EAM (force field) run on CuAl2-type Zr₂Ni, +0.75% uniaxial strain along [110] (remark: without LO-TO splitting) finished: highest phonon wavenumber at q = 0 (without LO–TO splitting) = 263 cm^-1
vdW-DF-C09 run on RbCl2F in P4/mmm, +0.5% uniaxial strain along [100] (remark: without LO-TO splitting) finished: highest phonon wavenumber at q = 0 (without LO–TO splitting) = 433 cm^-1